Simulation summary

* Ba2SrAs4 (Fdd2), C substitutional on As, site 16b at 0.08 0 0.01: r2SCAN+rVV10 with HSE06 band edges (+1/0) level relative to the valence band maximum 0.75 eV, (+1/0) level's depth below the conduction band minimum 0.43 eV, (0/-1) level relative to the valence band maximum 1.02 eV, (0/-1) level's depth below the conduction band minimum 0.16 eV
* marcasite FeS2, missing Fe atom: r2SCAN with HSE06 band edges (remark: further charges may be stable) (+2/+1) level relative to the valence band maximum 0.41 eV, (+2/+1) level's depth below the conduction band minimum 1.82 eV, (+1/0) level relative to the valence band maximum 0.61 eV, (+1/0) level's depth below the conduction band minimum 1.63 eV, (0/-1) level relative to the valence band maximum 1.00 eV, (0/-1) level's depth below the conduction band minimum 1.23 eV
* sulvanite-type Cu3TaS4, Cu interstitial: r2SCAN with HSE06 band edges (remark: further charges may be stable) (+1/0) level relative to the valence band maximum 2.13 eV, (+1/0) level's depth below the conduction band minimum 0.79 eV
* GaAlTe3 (Cc), missing Te atom, site 4a at 0.4 0.08 0.65: DD-RSH-CAM (remark: further charges may be stable) (0/-1) level relative to the valence band maximum 1.55 eV, (0/-1) level's depth below the conduction band minimum 0.06 eV
* Y2Si2O7 (P21/m), V on Y's site: HSE (+2/+1) level relative to the valence band maximum 0.67 eV, (+2/+1) level's depth below the conduction band minimum 6.40 eV, (+1/0) level relative to the valence band maximum 1.94 eV, (+1/0) level's depth below the conduction band minimum 5.13 eV, (0/-1) level relative to the valence band maximum 4.12 eV, (0/-1) level's depth below the conduction band minimum 2.96 eV
* TeSe2 (R-3m), Te interstitial: DD-RSH-CAM (remark: further charges may be stable) (+4/+3) level relative to the valence band maximum 0.32 eV, (+4/+3) level's depth below the conduction band minimum 0.02 eV, (+3/+2) level relative to the valence band maximum 0.34 eV, (+3/+2) level's depth below the conduction band minimum 0.00 eV, (+2/+1) level relative to the valence band maximum 0.34 eV, (+2/+1) level's depth below the conduction band minimum 0.00 eV
* Sb2Te2S (R-3m), antisite S on the Sb sublattice: r2SCAN+rVV10 with HSE06 band edges (0/-1) level relative to the valence band maximum 0.00 eV, (0/-1) level's depth below the conduction band minimum 0.46 eV
* Cu2O (Pn-3m), Zn on Cu's site next to a vacancy of O: r²SCAN (+1/0) level relative to the valence band maximum 0.63 eV, (0/-1) level relative to the valence band maximum 0.95 eV
* orthorhombic Sc2Mo3O12, Mg substitutional on Sc: HSE (+1/-1) level relative to the valence band maximum 1.05 eV, (+1/-1) level's depth below the conduction band minimum 4.09 eV
* β-BeO, Be interstitial: DD-RSH-CAM (remark: further charges may be stable) (+2/+1) level relative to the valence band maximum 8.26 eV, (+2/+1) level's depth below the conduction band minimum 3.08 eV, (+1/0) level relative to the valence band maximum 8.30 eV, (+1/0) level's depth below the conduction band minimum 3.04 eV, (0/-2) level relative to the valence band maximum 9.26 eV, (0/-2) level's depth below the conduction band minimum 2.08 eV
* La2NBr2F (Ibam), missing Br atom: r2SCAN with HSE06 band edges (+1/0) level relative to the valence band maximum 3.09 eV, (+1/0) level's depth below the conduction band minimum 0.68 eV
* BaTi2O5 (Pnma), missing O atom, site 4c at 0.27 0.25 0.72: HSE (remark: further charges may be stable) (+2/+1) level relative to the valence band maximum 3.75 eV, (+2/+1) level's depth below the conduction band minimum 0.78 eV
* Ge2S3 (Pnma), P substitutional on S, site 4c at 0.03 0.25 0.4: HSE (+1/-1) level relative to the valence band maximum 0.24 eV, (+1/-1) level's depth below the conduction band minimum 0.75 eV
* monoclinic HfO2 (P21/c), defect pair of a Sc substitutional on Hf and a Ba substitutional on Hf: HSE (remark: the host may rearrange around Ba_Hf–Sc_Hf(0); the host may rearrange around Ba_Hf–Sc_Hf(-1)) (0/-1) level relative to the valence band maximum 0.83 eV, (0/-1) level's depth below the conduction band minimum 4.85 eV
* Sr2ZnN2 (I4/mmm), N on Zn's site: r2SCAN with HSE06 band edges (remark: further charges may be stable) (+3/+1) level relative to the valence band maximum 0.49 eV, (+3/+1) level's depth below the conduction band minimum 1.18 eV
* Sr7Zr(BO3)6 (R-3), Cr substitutional on Zr: HSE (+1/0) level relative to the valence band maximum 0.12 eV, (+1/0) level's depth below the conduction band minimum 5.74 eV, (0/-1) level relative to the valence band maximum 1.42 eV, (0/-1) level's depth below the conduction band minimum 4.45 eV, (-1/-2) level relative to the valence band maximum 4.83 eV, (-1/-2) level's depth below the conduction band minimum 1.03 eV
* heidornite (Na2Ca3B5O8(SO4)2(OH)2Cl), Li substitutional on Ca, site 4e at 0 0.39 0.25: HSE (remark: further charges may be stable) (0/-1) level relative to the valence band maximum 0.83 eV, (0/-1) level's depth below the conduction band minimum 6.68 eV
* M'-YTaO4 (P2/c), Ta interstitial: DD-RSH-CAM (+2/+1) level relative to the valence band maximum 4.48 eV, (+2/+1) level's depth below the conduction band minimum 2.45 eV, (+1/0) level relative to the valence band maximum 5.23 eV, (+1/0) level's depth below the conduction band minimum 1.70 eV, (0/-1) level relative to the valence band maximum 5.51 eV, (0/-1) level's depth below the conduction band minimum 1.42 eV
* KGaH4 (Pnma), Sr substitutional on K: HSE (+1/-1) level relative to the valence band maximum 4.98 eV, (+1/-1) level's depth below the conduction band minimum 1.26 eV, (-1/-3) level relative to the valence band maximum 6.01 eV, (-1/-3) level's depth below the conduction band minimum 0.23 eV
* double perovskite Ba2DySbO6, N substitutional on O: DD-RSH-CAM (remark: 4f levels left out) (+1/0) level relative to the valence band maximum 2.38 eV, (+1/0) level's depth below the conduction band minimum 4.69 eV, (0/-1) level relative to the valence band maximum 3.32 eV, (0/-1) level's depth below the conduction band minimum 3.75 eV
* Ag2P3 (C2/m), H interstitial: HSE (+1/0) level relative to the valence band maximum 1.00 eV, (+1/0) level's depth below the conduction band minimum 0.01 eV
* Bi4Ge3O12 (I-43d), Ge vacancy: HSE (+3/+2) level relative to the valence band maximum 1.14 eV, (+3/+2) level's depth below the conduction band minimum 3.81 eV, (+2/0) level relative to the valence band maximum 1.55 eV, (+2/0) level's depth below the conduction band minimum 3.41 eV, (0/-1) level relative to the valence band maximum 1.73 eV, (0/-1) level's depth below the conduction band minimum 3.22 eV
* α-Mg2GeO4, Ge interstitial: DD-RSH-CAM (+2/0) level relative to the valence band maximum 5.87 eV, (+2/0) level's depth below the conduction band minimum 1.75 eV
* B3 ZnO, C substitutional on O: HSE (+1/0) level relative to the valence band maximum 1.16 eV, (+1/0) level's depth below the conduction band minimum 1.24 eV, (0/-1) level relative to the valence band maximum 2.26 eV, (0/-1) level's depth below the conduction band minimum 0.14 eV